Calculated properties

| formula | space group | method | remark | calculated E_onset − Eg [eV] | threshold energy for direct absorption of 10 per micrometer [eV] | 589 nm absorption coefficient due to k-conserving transitions [per μm] | ideal solar conversion efficiency of a 0.5 micron thick PV cell without phonon-assisted absorption [%] |
|---|---|---|---|---|---|---|---|
| Cs3NaU3S8 | R-3m | r2SCAN+rVV10 shifted to the HSE06 gap | - | 0.02 | 2.45 | 0.00 | 14.6 |
| CsCuBr3 | C2221 | r2SCAN+rVV10 shifted to the HSE06 gap | - | 0.03 | 1.93 | 38 | 26.1 |
| Mg3PN | P4/mbm | r2SCAN shifted to the HSE06 gap | - | 0.11 | 3.17 | 0.00 | 14.0 |
| barium platinum rhenium oxide (Ba4PtRe2O12) | C2/m | r2SCAN shifted to the HSE06 gap | - | 0.35 | 2.44 | 0.00 | 15.7 |
| Cs6Au2H3Cl | C2/m | r2SCAN+rVV10 shifted to the HSE06 gap | - | 0.48 | 2.22 | 0.31 | 15.5 |
| VPS4 | C2/m | r2SCAN+rVV10 shifted to the HSE06 gap | - | 0.00 | 1.24 | 45 | 29.0 |
| Tl3IBr2 | Immm | r2SCAN+rVV10 shifted to the HSE06 gap | - | 0.10 | 3.56 | 0.00 | 9.0 |
| Mn5VO12 | C2/m | r2SCAN+U+rVV10 shifted to the HSE06 gap | - | 0.18 | 3.81 | 0.00 | 8.2 |
| Rb4Tc6S13 | C2/c | r2SCAN shifted to the HSE06 gap | - | 0.19 | 2.05 | 12 | 23.6 |
| barium yttrium uranium sulfide (Ba2YUS6) | P2_1/c | r2SCAN+rVV10 shifted to the HSE06 gap | - | 0.55 | 3.30 | 0.00 | 3.0 |
| nickel plutonium bromide (NiPuBr6) | C2/m | r2SCAN+U+rVV10 shifted to the HSE06 gap | - | 0.05 | 2.36 | 2.8 | 23.8 |
| thallium neodymium samarium sulfide (Tl3NdSm2S6) | C2/m | r2SCAN+rVV10 shifted to the HSE06 gap | 4f levels left out | 0.82 | 3.77 | 0.00 | 3.2 |